Computed values

At the PBEsol on HSE06 geometries level, a Pt_{Ga} center in wurtzite GaN (space group P6₃mc, no. 186) (charge +1, spin 1, about Cs symmetry, nucleus: Ga with 4 N at 1.94 to 1.95 Å, 3.28 Å from the atom with the most spin, mean of 2 alike) (remark: the ground state is unsure) shows a ⁶⁹Ga quadrupole coupling constant of 5.79 MHz and a Voronoi spin population of the atom of 0.010 electrons.
According to DD-PBE0 on HSE06 geometries, a Li_{Ga} center in β-Ga₂O₃ (charge -1, spin 1/2, on the Ga site with 4 O at a mean 1.84 Å, about Cs symmetry, nucleus: Ga with 6 O at 1.93 to 2.12 Å, 4.7 Å from the atom with the most spin, mean of 2 alike) has a ⁶⁹Ga quadrupole coupling constant of 12.9 MHz and a Voronoi spin population of the atom of 0.000 electrons.